{"formula": "ZnWO4", "sg": "No. 216", "xc": "GGA-PBE", "E_f [eV/atom]": -1.96, "experimental value": "ZnWO4 (P2/c): formation enthalpy -293 kcal/mol (298 K)"}
{"formula": "MnSnO4", "sg": "No. 13", "xc": "r2SCAN meta-GGA", "E_f [eV/atom]": -1.89}
{"formula": "antifluorite Mg2Ge", "xc": "HSEsol", "E_f [eV/atom]": -0.33, "experimental value": "formation enthalpy -27.53 kcal/mol, or -0.3979 eV/atom (298 K)"}
{"formula": "GdRh4Cd5", "sg": "No. 83", "xc": "r2SCAN meta-GGA", "E_f [eV/atom]": -0.30}
{"formula": "RbTl4F5", "sg": "No. 139", "xc": "HSEsol", "E_f [eV/atom]": -1.86}
{"formula": "Cs2OsCl4F2", "sg": "No. 139", "xc": "r²SCAN+rVV10", "E_f [eV/atom]": -1.89}
{"formula": "ZnBe3O4", "sg": "No. 186", "xc": "r2SCAN meta-GGA", "E_f [eV/atom]": -2.57}
{"formula": "OsO2", "sg": "No. 205", "xc": "r2SCAN meta-GGA", "E_f [eV/atom]": -0.97, "experimental value": "OsO2 (P42/mnm): formation enthalpy -70.4 kcal/mol (298 K)"}
{"formula": "KUWO6", "sg": "P4/nmm", "xc": "r²SCAN+U", "E_f [eV/atom]": -2.73}
{"formula": "MoCrP", "sg": "No. 62", "xc": "r2SCAN meta-GGA", "E_f [eV/atom]": -0.42}
{"formula": "TlOF", "sg": "No. 44", "xc": "r2SCAN meta-GGA", "E_f [eV/atom]": -1.37}
{"formula": "B11 ZrAg", "sg": "No. 129", "xc": "r2SCAN meta-GGA", "E_f [eV/atom]": -0.12}
{"formula": "Li3AuO", "sg": "Pm-3m", "xc": "r2SCAN meta-GGA", "E_f [eV/atom]": -1.26}
{"formula": "UNb3B6", "sg": "No. 160", "xc": "GGA-PBE", "E_f [eV/atom]": -0.69}
{"formula": "Rb2CuZn3Sb4", "sg": "P42/mcm", "xc": "r²SCAN+rVV10", "E_f [eV/atom]": -0.28}
{"formula": "Na2CdS2", "sg": "No. 137", "xc": "r2SCAN meta-GGA", "E_f [eV/atom]": -0.99}
{"formula": "Ag2PbGeS4", "sg": "No. 40", "xc": "r2SCAN meta-GGA", "E_f [eV/atom]": -0.41, "experimental value": "Ag2PbGeS4 (phase not stated): formation enthalpy -303.6 kJ/mol (298 K, saturated solid solution based on the compound, extrapolated from 240-290 C, EMF)"}
{"formula": "Ti6PdCd2", "sg": "I4/mmm", "case": "no spin", "xc": "r2SCAN meta-GGA", "E_f [eV/atom]": -0.18}
{"formula": "Rb2YBiS4", "sg": "No. 10", "xc": "HSE06+D3", "E_f [eV/atom]": -1.55}
{"formula": "Bi2OCl2F2", "sg": "No. 2", "xc": "r²SCAN+rVV10", "E_f [eV/atom]": -1.85}
{"formula": "EuMg2Sb2", "sg": "No. 164", "xc": "GGA-PBE", "E_f [eV/atom]": -0.75}
{"formula": "Sr3MnN3H", "sg": "P63/m", "xc": "r2SCAN meta-GGA", "E_f [eV/atom]": -0.90}
{"formula": "Sr2VSi2O8", "sg": "P4bm", "xc": "r²SCAN+U", "E_f [eV/atom]": -3.15}
{"formula": "SrBi2Te4", "sg": "No. 166", "xc": "r²SCAN+rVV10", "E_f [eV/atom]": -0.73}